* Hf$_3$CeO$_8$ (space group P1): r2SCAN, Reuss's bound at 300 K Reuss bulk modulus K$_R$ at room temperature (r2SCAN) 196.5 GPa
* double perovskite ReMnBa$_2$O$_6$: r2SCAN, Reuss's bound at 300 K Reuss bulk modulus K$_R$ at room temperature (r2SCAN) 127.5 GPa